Calculated properties

## ordered Cd$_{0.5}$Hg$_{0.5}$Ge$_{0.5}$Si$_{0.5}$P$_{2}$ (space group I-4)
MACE-MPA-0+D3(BJ) (machine-learned potential) results
elastic stiffness c44: 34.34 GPa
Γ-point frequency of the computational cell's topmost phonon branch: 426.9 cm⁻¹
ΔH$_{mix}$ relative to Cd$_{2}$GeSiP$_{4}$ (I-4) and Hg$_{2}$GeSiP$_{4}$ (I-4): 5.496 meV per atom
Voigt-Reuss-Hill Poisson ratio ν$_{VRH}$: 0.357
longitudinal acoustic velocity (polycrystalline average): 4.793 km s⁻¹
shear sound speed (polycrystalline): 2.261 km s⁻¹

## AlFeMn (space group P4/nmm)
PET-OMat-S (machine-learned potential) results
elastic stiffness c44: 141.1 GPa
Voigt-Reuss-Hill Poisson ratio ν$_{VRH}$: 0.256
longitudinal acoustic velocity (polycrystalline average): 6.718 km s⁻¹
shear sound speed (polycrystalline): 3.848 km s⁻¹
Debye temperature from elastic constants: 559.7 K

## FrYS2 (space group R-3m)
HISS results
elastic stiffness c44: 25.62 GPa
Voigt-Reuss-Hill Poisson ratio ν$_{VRH}$: 0.249
longitudinal acoustic velocity (polycrystalline average): 3.990 km s⁻¹
shear sound speed (polycrystalline): 2.307 km s⁻¹
Debye temperature from elastic constants: 246.6 K

## AuPtSc (space group I4mm)
PET-OMat-S (machine-learned potential) results
elastic stiffness c44: 49.64 GPa
Voigt-Reuss-Hill Poisson ratio ν$_{VRH}$: 0.367

## CuRuYLa (space group F-43m)
PBEsol results
elastic stiffness c44: 21.72 GPa
Voigt-Reuss-Hill Poisson ratio ν$_{VRH}$: 0.375
longitudinal acoustic velocity (polycrystalline average): 3.976 km s⁻¹
shear sound speed (polycrystalline): 1.776 km s⁻¹
Debye temperature from elastic constants: 217.0 K

## ordered Sr$_{0.5}$Ca$_{0.5}$ZnSi (space group P-3m1)
PET-OMat-S (machine-learned potential) results
elastic stiffness c44: 35.70 GPa
Voigt-Reuss-Hill Poisson ratio ν$_{VRH}$: 0.194
longitudinal acoustic velocity (polycrystalline average): 5.204 km s⁻¹
shear sound speed (polycrystalline): 3.208 km s⁻¹
Debye temperature from elastic constants: 371.5 K

## Al$_{5}$In$_{2}$P$_{3}$Sb$_{4}$ (space group R3m)
MACE-MPA-0 (machine-learned potential) results
elastic stiffness c44: 21.08 GPa
Voigt-Reuss-Hill Poisson ratio ν$_{VRH}$: 0.324
Vickers hardness H$_{V}$ from an empirical formula: 3.660 GPa

## Mn3Rh2Pt (space group P-3m1)
PET-OMat-S (machine-learned potential) results
elastic stiffness c44: 76.87 GPa
Voigt-Reuss-Hill Poisson ratio ν$_{VRH}$: 0.268
longitudinal acoustic velocity (polycrystalline average): 4.919 km s⁻¹
shear sound speed (polycrystalline): 2.769 km s⁻¹
Debye temperature from elastic constants: 376.8 K